Relaxed structures from a DFT study of Ta on Si's site at the Si core of the basal 90° Shockley partial in SiC (P63mc)

They can include metastable forms and reference structures, such as a clean host or a free molecule. Learned potentials proposed many of the starting structures, and made any amorphous part.

The defect in the dipole's cell (C448Si447Ta, charge -2, net moment 1 μB), relaxed in r2SCAN:
896
Lattice="19.5304 -20.1947 -1.4829 17.7455 20.1947 1.5496 0 0 12.3107" pbc="T T T"
C 7.014 -2.982 -0.082
Si 5.336 -2.255 -0.096
C 19.109 -17.969 -0.002
Si 20.902 -17.345 -0.014
C 20.987 -15.45 0.004
C 15.693 -15.424 0.02
Si 17.462 -14.803 0.016
Si 22.777 -14.825 0.004
C 17.502 -12.908 0.026
C 22.817 -12.919 0.025
Si 15.735 -12.28 0.03
Si 21.042 -12.284 0.026
Si 26.39 -12.309 0.044
C 10.428 -10.422 0.03
C 15.737 -10.397 0.04
C 21.053 -10.389 0.038
C 26.4 -10.393 0.047
Si 13.962 -9.784 0.04
Si 19.272 -9.759 0.041
Si 24.621 -9.74 0.042
C 8.648 -7.956 0.006
C 24.618 -7.824 0.049
Si 10.42 -7.363 0.039
C 31.819 -5.325 0.045
Si 6.936 -4.856 -0.031
Si 28.19 -4.551 0.048
C 33.739 -2.811 0.029
C 28.185 -2.551 0.044
Si 31.959 -2.15 0.034
C 13.94 -7.903 0.052
C 19.25 -7.862 0.053
C 29.974 -7.822 0.054
Si 15.695 -7.261 0.057
Si 21.022 -7.226 0.052
Si 26.404 -7.163 0.05
C 10.412 -5.511 0.061
C 15.642 -5.376 0.075
C 20.966 -5.337 0.061
C 26.39 -5.242 0.052
Si 12.138 -4.822 0.08
Si 17.391 -4.727 0.072
Si 22.738 -4.684 0.058
C 12.082 -2.936 0.123
C 17.272 -2.835 0.086
C 22.611 -2.795 0.062
Si 15.479 -2.219 0.105
Si 20.787 -2.181 0.07
Si 26.194 -2.042 0.054
C 15.246 -0.334 0.13
C 20.546 -0.301 0.072
C 25.709 -0.226 0.061
Si 18.755 0.323 0.086
Si 10.32 -2.41 0.153
Si 13.423 0.278 0.184
C 9.896 -0.576 0.449
C 8.309 -0.56 1.102
Si 7.891 -2.394 1.443
C 2.939 -0.318 1.432
Si 4.762 0.293 1.377
C 4.941 2.184 1.44
Si 6.779 2.769 1.442
Si 18.248 -17.333 1.541
C 23.66 -15.47 1.539
Si 20.112 -14.811 1.547
Si 7.768 -7.356 1.539
C 7.78 -5.498 1.523
C 4.442 -2.877 1.455
Si 2.718 -2.214 1.465
Si 36.687 0.333 1.539
C 6.822 4.678 1.496
Si 10.429 10.445 1.543
C 15.802 12.309 1.538
C 21.101 12.282 1.537
Si 17.586 12.931 1.534
Si 22.873 12.883 1.537
Si 12.244 12.976 1.536
C 17.648 14.824 1.519
C 22.911 14.761 1.516
Si 14.101 15.487 1.523
Si 19.437 15.451 1.511
C 19.561 17.348 1.484
Si 17.815 17.996 1.495
C 18.334 -15.44 1.551
Si 14.831 -14.782 1.561
C 14.859 -12.895 1.568
C 20.154 -12.911 1.562
C 25.49 -12.942 1.576
Si 13.089 -12.28 1.569
Si 18.384 -12.283 1.566
Si 23.714 -12.29 1.568
C 13.088 -10.409 1.576
C 18.389 -10.393 1.578
C 23.726 -10.386 1.578
Si 11.312 -9.814 1.572
Si 16.613 -9.766 1.581
Si 21.943 -9.75 1.579
Si 27.292 -9.739 1.588
C 11.301 -7.949 1.579
C 16.587 -7.875 1.594
C 21.928 -7.848 1.589
C 27.297 -7.814 1.589
Si 13.053 -7.302 1.593
Si 18.351 -7.242 1.594
Si 23.708 -7.201 1.589
Si 29.08 -7.159 1.591
C 13.018 -5.426 1.615
C 18.292 -5.355 1.607
C 23.664 -5.307 1.595
C 29.096 -5.228 1.589
Si 9.543 -4.921 1.601
Si 14.751 -4.754 1.618
Si 20.053 -4.71 1.603
Si 30.933 -4.661 1.585
Si 25.447 -4.632 1.593
C 14.648 -2.86 1.644
C 19.926 -2.819 1.61
C 31.014 -2.775 1.58
C 25.342 -2.744 1.596
Si 18.122 -2.2 1.623
Si 34.672 -2.184 1.563
Si 23.478 -2.142 1.6
Si 29.215 -2.066 1.646
C 17.904 -0.315 1.632
C 23.162 -0.275 1.609
C 34.889 -0.291 1.551
Si 21.39 0.338 1.613
Si 31.409 0.391 1.592
Si 26.595 0.509 1.564
C 10.507 2.085 1.644
C 15.93 2.202 1.63
C 21.232 2.232 1.602
C 31.587 2.277 1.574
C 26.401 2.389 1.591
Si 12.301 2.77 1.638
Si 17.695 2.837 1.613
Si 22.979 2.873 1.595
Si 33.355 2.879 1.566
Si 28.148 2.977 1.58
C 12.234 4.673 1.596
C 17.609 4.727 1.591
C 22.914 4.762 1.584
C 28.177 4.85 1.582
Si 8.627 5.29 1.559
Si 14.019 5.332 1.592
Si 19.378 5.363 1.584
Si 24.666 5.42 1.581
Si 29.943 5.434 1.575
C 8.637 7.222 1.553
C 13.99 7.24 1.572
C 19.337 7.258 1.57
C 24.641 7.297 1.574
C 29.954 7.312 1.58
Si 12.204 7.867 1.566
Si 17.559 7.879 1.569
Si 22.87 7.888 1.57
Si 28.178 7.908 1.577
C 12.206 9.779 1.551
C 17.55 9.77 1.555
C 22.856 9.764 1.559
Si 15.777 10.408 1.551
Si 21.09 10.393 1.553
Si 26.398 10.372 1.567
C 9.558 -3.09 1.663
Si 12.866 -2.262 1.671
Si 16.099 0.308 1.658
C 12.573 -0.378 1.752
C 29.666 -0.266 1.797
Si 10.703 0.185 1.887
Si 7.493 0.206 2.751
C 5.623 -0.36 2.886
Si 6.936 -4.856 3.047
C 7.014 -2.981 2.995
Si 5.336 -2.255 2.981
Si 2.078 0.321 2.981
C 7.686 2.105 2.971
C 2.247 2.214 3.001
Si 4.057 2.827 2.988
Si 5.931 5.336 3.037
Si 22.072 15.42 3.046
C 16.903 17.363 3.038
C 19.114 -17.969 3.076
Si 20.905 -17.344 3.064
C 15.696 -15.422 3.097
C 20.989 -15.449 3.082
Si 17.464 -14.802 3.093
Si 22.778 -14.824 3.082
C 17.503 -12.906 3.104
C 22.817 -12.919 3.102
Si 15.736 -12.278 3.107
Si 21.043 -12.284 3.103
Si 26.39 -12.309 3.122
C 10.428 -10.419 3.108
C 15.737 -10.396 3.117
C 21.053 -10.389 3.116
C 26.4 -10.393 3.124
Si 13.962 -9.783 3.118
Si 19.272 -9.759 3.119
Si 24.62 -9.741 3.12
C 8.648 -7.955 3.084
C 13.94 -7.902 3.13
C 19.25 -7.863 3.131
C 24.616 -7.828 3.127
C 29.975 -7.822 3.131
Si 10.42 -7.362 3.117
Si 15.695 -7.261 3.135
Si 21.022 -7.227 3.13
Si 26.4 -7.168 3.128
C 10.412 -5.511 3.138
C 20.966 -5.338 3.139
C 26.383 -5.255 3.131
C 31.82 -5.322 3.125
Si 17.391 -4.727 3.15
Si 22.737 -4.685 3.136
Si 28.178 -4.565 3.137
C 22.612 -2.797 3.141
C 33.75 -2.814 3.108
C 28.162 -2.611 3.148
Si 20.788 -2.183 3.149
Si 26.208 -2.052 3.133
Si 31.977 -2.142 3.113
C 32.278 -0.262 3.11
C 25.793 -0.22 3.13
Si 34.053 0.348 3.099
Si 24.028 0.364 3.135
C 34.216 2.241 3.1
C 23.851 2.26 3.133
C 29.004 2.393 3.129
Si 9.543 2.694 3.136
Si 20.35 2.85 3.141
Si 30.757 2.933 3.116
Si 25.566 2.955 3.13
C 9.527 4.628 3.115
C 14.931 4.71 3.135
C 20.269 4.738 3.126
C 25.541 4.829 3.122
C 30.814 4.814 3.115
Si 11.319 5.299 3.127
Si 16.708 5.353 3.127
Si 22.03 5.377 3.121
Si 27.301 5.454 3.116
C 11.31 7.222 3.106
C 16.669 7.252 3.11
C 21.993 7.267 3.11
C 27.293 7.323 3.116
Si 9.531 7.87 3.092
Si 14.884 7.873 3.108
Si 20.22 7.881 3.107
Si 25.519 7.903 3.112
C 9.537 9.791 3.082
C 14.882 9.772 3.093
C 20.207 9.766 3.094
C 25.51 9.769 3.106
Si 13.106 10.418 3.088
Si 18.439 10.402 3.091
Si 23.739 10.38 3.096
C 13.129 12.326 3.077
C 18.459 12.298 3.075
C 23.74 12.256 3.08
Si 14.921 12.946 3.074
Si 20.236 12.916 3.072
C 14.981 14.84 3.063
C 20.292 14.806 3.053
Si 16.781 15.466 3.056
C 15.642 -5.376 3.153
Si 12.138 -4.822 3.158
C 12.082 -2.936 3.201
C 17.271 -2.835 3.163
Si 10.32 -2.41 3.23
Si 15.478 -2.219 3.183
C 15.246 -0.334 3.208
C 20.549 -0.303 3.156
Si 18.757 0.322 3.167
C 13.239 2.171 3.188
C 18.594 2.216 3.153
Si 15.015 2.818 3.166
Si 13.423 0.278 3.262
Si 28.798 0.525 3.26
C 9.896 -0.576 3.527
C 8.309 -0.56 4.18
C 4.442 -2.877 4.533
Si 7.891 -2.394 4.521
Si 2.718 -2.214 4.542
C 2.938 -0.318 4.509
Si 4.761 0.293 4.455
C 4.941 2.184 4.517
Si 6.778 2.769 4.52
Si 18.251 -17.332 4.619
C 23.66 -15.469 4.616
C 18.335 -15.439 4.629
Si 14.835 -14.777 4.638
Si 20.113 -14.811 4.625
C 14.861 -12.891 4.645
C 20.154 -12.911 4.64
Si 13.091 -12.277 4.647
Si 18.384 -12.283 4.644
Si 23.714 -12.291 4.646
Si 7.767 -7.355 4.617
C 7.78 -5.497 4.6
Si 34.681 -2.184 4.641
C 34.91 -0.292 4.632
Si 36.698 0.333 4.618
C 31.602 2.278 4.649
Si 33.364 2.881 4.642
C 6.822 4.678 4.573
Si 8.627 5.29 4.637
C 8.637 7.222 4.63
C 13.99 7.24 4.649
C 19.336 7.258 4.648
Si 12.204 7.867 4.644
Si 17.558 7.879 4.647
Si 22.87 7.889 4.647
C 12.206 9.779 4.629
C 17.55 9.77 4.632
C 22.856 9.765 4.636
Si 10.43 10.445 4.621
Si 15.777 10.408 4.629
Si 21.09 10.394 4.631
Si 26.397 10.374 4.644
C 15.802 12.308 4.615
C 21.101 12.282 4.614
Si 17.586 12.931 4.611
Si 22.873 12.883 4.614
Si 12.244 12.977 4.615
C 17.649 14.823 4.596
C 22.91 14.762 4.593
Si 14.104 15.487 4.601
Si 19.438 15.451 4.588
C 19.562 17.348 4.561
Si 17.817 17.996 4.571
C 18.018 19.892 4.555
C 25.49 -12.943 4.654
C 13.088 -10.407 4.655
C 18.389 -10.393 4.656
C 23.726 -10.387 4.656
Si 11.312 -9.813 4.65
Si 16.613 -9.766 4.659
Si 21.943 -9.751 4.657
Si 27.292 -9.74 4.666
C 11.301 -7.948 4.657
C 16.587 -7.875 4.672
C 21.927 -7.849 4.667
C 27.298 -7.815 4.667
Si 13.053 -7.302 4.671
Si 18.351 -7.242 4.672
Si 23.707 -7.202 4.667
Si 29.082 -7.162 4.67
C 13.018 -5.426 4.692
C 18.292 -5.355 4.685
C 23.663 -5.308 4.673
C 29.098 -5.236 4.668
Si 9.543 -4.921 4.679
Si 14.751 -4.754 4.696
Si 20.053 -4.711 4.681
Si 30.931 -4.653 4.661
Si 25.446 -4.633 4.67
C 9.558 -3.09 4.741
C 14.648 -2.861 4.721
C 19.926 -2.821 4.688
C 31.016 -2.761 4.655
C 25.343 -2.745 4.672
Si 12.866 -2.262 4.748
Si 18.122 -2.201 4.701
Si 23.486 -2.146 4.678
Si 29.223 -2.021 4.675
C 17.905 -0.316 4.71
C 23.195 -0.276 4.679
C 29.71 -0.191 4.709
Si 16.099 0.308 4.736
Si 21.41 0.337 4.687
Si 31.449 0.381 4.661
Si 26.691 0.517 4.653
C 10.507 2.085 4.722
C 15.93 2.202 4.708
C 21.237 2.231 4.679
C 26.431 2.386 4.664
Si 12.3 2.77 4.715
Si 17.695 2.837 4.69
Si 22.985 2.869 4.672
Si 28.164 3.02 4.663
C 12.234 4.673 4.674
C 17.609 4.727 4.669
C 22.916 4.76 4.661
C 28.178 4.876 4.657
Si 14.019 5.332 4.67
Si 19.378 5.363 4.662
Si 24.666 5.422 4.659
Si 29.947 5.446 4.654
C 24.64 7.299 4.652
C 29.955 7.32 4.657
Si 28.178 7.913 4.655
C 12.572 -0.378 4.829
Si 10.703 0.185 4.964
Si 7.492 0.207 5.829
C 5.622 -0.36 5.964
C 7.685 2.105 6.048
Si 20.905 -17.344 6.143
Si 6.936 -4.856 6.125
C 7.013 -2.981 6.073
Si 5.336 -2.255 6.059
Si 2.08 0.321 6.06
C 2.248 2.214 6.08
Si 4.058 2.828 6.066
Si 5.931 5.336 6.114
Si 20.235 12.916 6.15
C 14.983 14.838 6.14
C 20.293 14.806 6.131
Si 22.072 15.42 6.124
Si 16.783 15.465 6.133
C 16.909 17.361 6.116
C 19.114 -17.969 6.155
C 15.696 -15.422 6.174
C 20.989 -15.449 6.16
Si 17.464 -14.802 6.171
Si 22.778 -14.825 6.16
C 17.503 -12.907 6.182
C 22.817 -12.919 6.18
Si 15.736 -12.278 6.186
Si 21.043 -12.284 6.181
Si 26.39 -12.309 6.199
C 10.428 -10.419 6.187
C 15.737 -10.397 6.196
C 21.053 -10.389 6.194
C 26.4 -10.393 6.202
Si 13.962 -9.783 6.197
Si 19.272 -9.759 6.197
Si 24.62 -9.741 6.198
C 8.648 -7.955 6.162
C 13.94 -7.902 6.208
C 19.249 -7.863 6.208
C 24.616 -7.827 6.204
C 29.976 -7.825 6.209
Si 10.42 -7.362 6.195
Si 15.695 -7.261 6.213
Si 21.022 -7.227 6.208
Si 26.401 -7.166 6.206
C 10.412 -5.511 6.216
C 15.642 -5.376 6.23
C 20.965 -5.338 6.217
C 26.385 -5.251 6.208
C 31.82 -5.319 6.201
Si 12.138 -4.822 6.235
Si 17.39 -4.727 6.227
Si 22.737 -4.685 6.213
Si 28.184 -4.557 6.203
C 17.271 -2.836 6.241
C 22.612 -2.797 6.217
C 33.755 -2.816 6.184
C 28.177 -2.594 6.198
Si 20.79 -2.184 6.225
Si 26.212 -2.052 6.209
Si 31.986 -2.142 6.189
C 20.559 -0.303 6.228
C 32.304 -0.265 6.182
C 25.82 -0.224 6.215
Si 18.761 0.322 6.242
Si 34.068 0.347 6.175
Si 24.046 0.357 6.216
Si 28.826 0.547 6.177
C 18.595 2.216 6.229
C 34.221 2.241 6.177
C 23.858 2.256 6.209
C 29.023 2.42 6.191
Si 9.543 2.693 6.214
Si 15.015 2.818 6.244
Si 20.352 2.849 6.217
Si 25.575 2.947 6.202
Si 30.769 2.942 6.187
C 9.527 4.628 6.193
C 14.931 4.71 6.213
C 20.27 4.738 6.202
C 25.543 4.825 6.196
C 30.821 4.824 6.19
Si 11.319 5.299 6.204
Si 16.707 5.353 6.205
Si 22.03 5.377 6.197
Si 27.298 5.461 6.193
C 11.31 7.221 6.184
C 16.669 7.252 6.188
C 21.993 7.267 6.187
C 27.292 7.328 6.194
Si 9.531 7.87 6.17
Si 14.884 7.873 6.186
Si 20.22 7.881 6.185
Si 25.518 7.906 6.189
C 9.537 9.791 6.159
C 14.882 9.772 6.17
C 20.207 9.766 6.172
C 25.51 9.771 6.183
Si 13.106 10.418 6.166
Si 18.439 10.402 6.168
Si 23.738 10.381 6.174
C 13.13 12.327 6.155
C 18.459 12.298 6.153
C 23.739 12.257 6.158
Si 14.922 12.945 6.152
C 12.082 -2.936 6.279
Si 10.32 -2.41 6.308
Si 15.478 -2.22 6.26
C 15.245 -0.334 6.285
Si 13.423 0.278 6.34
C 13.239 2.171 6.266
C 9.895 -0.576 6.604
C 8.309 -0.56 7.258
Si 4.762 0.293 7.533
C 4.442 -2.877 7.611
Si 7.891 -2.394 7.598
Si 2.718 -2.214 7.621
C 2.938 -0.318 7.589
C 4.941 2.184 7.596
Si 6.778 2.769 7.598
C 19.563 17.348 7.64
C 18.022 19.892 7.637
Si 18.247 -17.333 7.697
C 23.66 -15.47 7.695
C 18.334 -15.44 7.707
Si 14.83 -14.783 7.715
Si 20.112 -14.811 7.703
C 14.859 -12.895 7.723
C 20.154 -12.912 7.718
C 25.49 -12.943 7.732
Si 13.089 -12.28 7.726
Si 18.383 -12.283 7.722
Si 23.713 -12.291 7.723
C 13.088 -10.409 7.733
C 18.389 -10.393 7.734
C 23.726 -10.387 7.734
Si 11.312 -9.814 7.729
Si 16.613 -9.766 7.737
Si 21.943 -9.751 7.735
Si 27.292 -9.74 7.744
C 11.301 -7.949 7.735
C 16.587 -7.876 7.75
C 21.927 -7.849 7.744
C 27.298 -7.815 7.744
Si 7.768 -7.356 7.695
Si 13.053 -7.302 7.749
Si 18.351 -7.242 7.75
Si 23.707 -7.202 7.744
Si 29.082 -7.162 7.745
C 7.78 -5.498 7.678
C 23.663 -5.308 7.75
C 29.098 -5.236 7.74
Si 30.93 -4.653 7.738
Si 25.445 -4.633 7.747
C 31.016 -2.76 7.729
C 25.343 -2.745 7.749
Si 34.681 -2.184 7.719
Si 29.222 -2.023 7.714
C 34.91 -0.292 7.715
C 29.705 -0.191 7.654
Si 36.698 0.333 7.7
Si 31.446 0.381 7.703
C 31.601 2.277 7.721
C 26.429 2.387 7.74
Si 22.985 2.869 7.745
Si 33.364 2.881 7.718
Si 28.164 3.019 7.722
C 6.822 4.678 7.651
C 17.609 4.727 7.746
C 22.916 4.76 7.736
C 28.177 4.875 7.729
Si 8.627 5.29 7.715
Si 14.019 5.332 7.747
Si 19.378 5.363 7.739
Si 24.665 5.422 7.732
Si 29.947 5.445 7.728
C 8.637 7.222 7.708
C 13.991 7.24 7.727
C 19.337 7.258 7.725
C 24.64 7.299 7.728
C 29.955 7.32 7.735
Si 12.204 7.867 7.721
Si 17.559 7.879 7.724
Si 22.869 7.889 7.724
Si 28.178 7.913 7.734
C 12.207 9.778 7.706
C 17.55 9.77 7.71
C 22.856 9.765 7.714
Si 10.43 10.444 7.698
Si 15.777 10.408 7.707
Si 21.09 10.394 7.708
Si 26.397 10.374 7.722
C 15.802 12.308 7.693
C 21.1 12.282 7.692
Si 17.586 12.931 7.69
Si 22.872 12.884 7.692
Si 12.244 12.978 7.692
C 17.65 14.822 7.674
C 22.91 14.762 7.671
Si 14.105 15.487 7.678
Si 19.438 15.451 7.666
Si 17.819 17.996 7.65
C 13.017 -5.427 7.77
C 18.292 -5.355 7.762
Si 9.543 -4.921 7.756
Si 14.751 -4.754 7.774
Si 20.053 -4.711 7.758
C 9.558 -3.09 7.819
C 14.648 -2.861 7.799
C 19.926 -2.821 7.765
Si 12.866 -2.262 7.826
Si 18.122 -2.201 7.778
Si 23.485 -2.146 7.753
C 17.904 -0.316 7.784
C 23.194 -0.276 7.756
Si 16.099 0.308 7.812
Si 21.409 0.337 7.763
Si 26.68 0.518 7.779
C 10.507 2.085 7.8
C 15.93 2.202 7.785
C 21.237 2.231 7.755
Si 12.3 2.77 7.793
Si 17.695 2.837 7.767
C 12.234 4.673 7.752
C 12.572 -0.378 7.907
Si 10.703 0.184 8.042
Si 7.493 0.206 8.907
C 5.623 -0.36 9.042
Si 5.336 -2.255 9.137
Si 2.078 0.321 9.14
Si 28.801 0.524 9.103
C 7.686 2.105 9.126
Si 4.058 2.827 9.144
C 19.108 -17.969 9.233
Si 20.902 -17.345 9.22
C 20.987 -15.45 9.238
Si 17.461 -14.803 9.248
Si 22.777 -14.825 9.238
C 8.648 -7.956 9.239
Si 6.936 -4.856 9.203
C 7.014 -2.982 9.151
C 28.161 -2.612 9.25
C 2.247 2.214 9.159
Si 5.931 5.336 9.192
Si 9.531 7.87 9.248
C 9.537 9.791 9.237
C 14.882 9.772 9.248
C 20.207 9.766 9.25
Si 13.106 10.418 9.243
Si 18.439 10.402 9.246
C 13.13 12.327 9.232
C 18.459 12.298 9.231
C 23.74 12.256 9.236
Si 14.922 12.945 9.23
Si 20.236 12.916 9.228
C 14.983 14.838 9.218
C 20.293 14.806 9.209
Si 22.072 15.42 9.202
Si 16.783 15.465 9.211
C 16.908 17.361 9.195
C 15.692 -15.424 9.252
C 17.502 -12.908 9.259
C 22.817 -12.919 9.258
Si 15.735 -12.28 9.263
Si 21.042 -12.284 9.259
Si 26.39 -12.309 9.277
C 10.428 -10.422 9.265
C 15.737 -10.398 9.273
C 21.053 -10.389 9.271
C 26.4 -10.393 9.28
Si 13.962 -9.784 9.274
Si 19.272 -9.759 9.275
Si 24.62 -9.741 9.276
C 13.94 -7.903 9.286
C 19.25 -7.863 9.286
C 24.616 -7.828 9.282
C 29.975 -7.822 9.287
Si 10.42 -7.363 9.272
Si 15.695 -7.261 9.291
Si 21.022 -7.227 9.285
Si 26.4 -7.168 9.283
C 10.412 -5.511 9.294
C 15.642 -5.376 9.308
C 20.966 -5.338 9.294
C 26.382 -5.256 9.284
C 31.82 -5.322 9.277
Si 12.138 -4.822 9.313
Si 17.391 -4.727 9.305
Si 22.737 -4.685 9.29
Si 28.177 -4.566 9.27
C 17.271 -2.835 9.318
C 22.611 -2.796 9.293
C 33.749 -2.814 9.26
Si 15.478 -2.219 9.338
Si 20.788 -2.183 9.301
Si 26.208 -2.053 9.285
Si 31.976 -2.142 9.264
C 20.549 -0.302 9.3
C 32.275 -0.261 9.254
C 25.791 -0.219 9.301
Si 18.756 0.322 9.317
Si 34.052 0.348 9.251
Si 24.026 0.365 9.298
C 13.239 2.171 9.343
C 18.593 2.216 9.306
C 34.215 2.241 9.255
C 23.85 2.26 9.284
C 29.002 2.39 9.253
Si 9.543 2.693 9.292
Si 15.015 2.818 9.321
Si 20.35 2.85 9.293
Si 30.756 2.932 9.258
Si 25.565 2.956 9.275
C 9.527 4.628 9.271
C 14.931 4.71 9.29
C 20.269 4.738 9.279
C 25.541 4.829 9.27
C 30.813 4.813 9.265
Si 11.319 5.299 9.282
Si 16.708 5.353 9.282
Si 22.03 5.377 9.273
Si 27.301 5.453 9.271
C 11.31 7.221 9.262
C 16.669 7.252 9.266
C 21.993 7.267 9.264
C 27.293 7.322 9.272
Si 14.885 7.873 9.263
Si 20.22 7.881 9.262
Si 25.519 7.903 9.267
C 25.51 9.769 9.261
Si 23.739 10.38 9.251
C 12.082 -2.936 9.356
Si 10.32 -2.41 9.386
C 15.246 -0.334 9.362
Si 13.423 0.278 9.417
C 9.896 -0.576 9.682
C 8.309 -0.56 10.335
C 29.657 -0.265 10.573
Si 4.762 0.293 10.611
C 4.442 -2.877 10.689
Si 7.891 -2.394 10.676
Si 2.718 -2.214 10.699
Si 29.214 -2.067 10.745
C 2.939 -0.318 10.667
C 4.941 2.184 10.673
Si 6.779 2.769 10.676
C 6.822 4.678 10.729
C 22.91 14.761 10.749
Si 19.438 15.451 10.744
C 19.562 17.348 10.718
Si 17.817 17.996 10.729
C 18.019 19.892 10.719
Si 18.241 -17.335 10.774
C 23.66 -15.47 10.772
C 18.331 -15.441 10.784
Si 14.83 -14.782 10.793
Si 20.11 -14.812 10.78
C 14.86 -12.895 10.801
C 20.153 -12.912 10.795
C 25.49 -12.943 10.809
Si 13.089 -12.283 10.803
Si 18.383 -12.283 10.8
Si 23.713 -12.291 10.801
C 13.088 -10.411 10.81
C 18.389 -10.394 10.811
C 23.726 -10.386 10.812
Si 11.312 -9.815 10.805
Si 16.613 -9.767 10.814
Si 21.943 -9.75 10.812
Si 27.292 -9.739 10.822
C 11.302 -7.949 10.812
C 16.587 -7.876 10.827
C 21.928 -7.848 10.822
C 27.297 -7.814 10.822
Si 7.768 -7.356 10.772
Si 13.053 -7.302 10.826
Si 18.351 -7.242 10.827
Si 23.708 -7.201 10.822
Si 29.08 -7.159 10.824
C 7.78 -5.498 10.756
C 13.018 -5.427 10.848
C 18.292 -5.355 10.84
C 23.664 -5.307 10.828
C 29.096 -5.228 10.818
Si 9.543 -4.921 10.834
Si 20.053 -4.71 10.836
Si 30.932 -4.661 10.815
Si 25.447 -4.632 10.824
C 19.926 -2.819 10.842
C 31.013 -2.774 10.804
C 25.342 -2.743 10.825
Si 34.672 -2.184 10.797
Si 23.477 -2.142 10.832
C 23.163 -0.274 10.827
C 34.889 -0.291 10.794
Si 21.39 0.338 10.837
Si 36.687 0.333 10.778
Si 31.405 0.391 10.774
C 21.232 2.232 10.832
C 31.586 2.277 10.796
C 26.399 2.389 10.814
Si 17.695 2.837 10.845
Si 22.979 2.873 10.822
Si 33.354 2.879 10.794
Si 28.148 2.975 10.807
C 12.234 4.673 10.829
C 17.609 4.727 10.824
C 22.914 4.762 10.814
C 28.177 4.849 10.804
Si 8.627 5.29 10.792
Si 14.019 5.332 10.825
Si 19.378 5.363 10.817
Si 24.665 5.42 10.811
Si 29.943 5.433 10.808
C 8.637 7.222 10.786
C 13.99 7.24 10.805
C 19.337 7.258 10.803
C 24.641 7.297 10.806
C 29.954 7.312 10.812
Si 12.204 7.867 10.799
Si 17.559 7.879 10.802
Si 22.87 7.888 10.802
Si 28.178 7.908 10.812
C 12.206 9.779 10.784
C 17.55 9.77 10.788
C 22.856 9.764 10.792
Si 10.43 10.445 10.776
Si 15.777 10.408 10.785
Si 21.09 10.393 10.786
Si 26.398 10.372 10.8
C 15.802 12.308 10.771
C 21.101 12.282 10.77
Si 17.586 12.931 10.768
Si 22.873 12.883 10.77
Si 12.244 12.977 10.769
C 17.649 14.823 10.753
Si 14.104 15.487 10.755
Si 14.751 -4.754 10.851
C 9.558 -3.09 10.896
C 14.648 -2.86 10.877
Si 12.866 -2.262 10.904
Si 18.121 -2.2 10.855
C 17.904 -0.315 10.863
Si 16.098 0.308 10.89
Si 26.586 0.51 10.868
C 10.507 2.085 10.877
C 15.93 2.202 10.863
Si 12.301 2.77 10.871
C 12.573 -0.378 10.985
Si 10.704 0.185 11.12
Si 7.493 0.206 11.984
C 5.624 -0.36 12.119
Si 2.077 0.321 12.216
C 7.686 2.105 12.204
C 2.246 2.213 12.235
Si 4.057 2.827 12.221
C 32.22 -0.265 12.337
Ta 28.823 0.303 12.343
Si 34.023 0.347 12.33
C 34.204 2.239 12.333
C 28.998 2.401 12.348
Si 30.751 2.927 12.343
C 9.527 4.628 12.348
C 30.817 4.813 12.345
Si 5.931 5.336 12.27
Si 27.304 5.44 12.349
C 11.31 7.222 12.339
C 16.669 7.252 12.343
C 21.993 7.267 12.343
C 27.295 7.314 12.349
Si 9.531 7.87 12.325
Si 14.885 7.873 12.341
Si 20.22 7.88 12.34
Si 25.521 7.9 12.345
C 9.537 9.791 12.315
C 14.882 9.771 12.326
C 20.207 9.766 12.327
C 25.511 9.767 12.339
Si 13.106 10.418 12.321
Si 18.439 10.402 12.324
Si 23.739 10.379 12.329
C 13.129 12.326 12.31
C 18.459 12.298 12.309
C 23.74 12.255 12.313
Si 14.921 12.946 12.308
Si 20.236 12.916 12.305
C 14.981 14.84 12.296
C 20.292 14.806 12.286
Si 22.072 15.42 12.28
Si 16.781 15.466 12.289
C 16.902 17.363 12.273
Si 23.977 0.371 12.372
C 13.24 2.171 12.421
C 18.593 2.216 12.385
C 23.838 2.264 12.364
Si 9.543 2.694 12.37
Si 15.015 2.818 12.399
Si 20.349 2.85 12.372
Si 25.558 2.954 12.358
C 14.932 4.71 12.368
C 20.269 4.739 12.358
C 25.539 4.827 12.352
Si 11.319 5.299 12.36
Si 16.708 5.353 12.36
Si 22.03 5.377 12.353
C 18.017 19.891 13.792
